Computed values

r²SCAN predicts that an O atom (bonded to 2 In, 1 Ga and 1 Zn; 2.91 Å from the defect) at interstitial H (charge -1; as H on metal; nearest metals Zn at 1.7 Å, In at 2.1 Å, Zn at 2.9 Å, Ga at 3.0 Å and In at 3.2 Å) in non-crystalline InGaZnO4 (remark: not checked against measurements; a learned potential made the glass; usually not the lowest form at this charge; includes a lasting rearrangement of the glass; without the cell's charged background, about 0.2 eV higher per unit of positive charge; with the core hole its sign may differ) has an O 1s BE shift (initial state only) vs. mean O BE of the defect-free film of -0.08 eV and a ΔE_B(O 1s, initial state) with respect to the same site in the defect-free cell of 0.20 eV.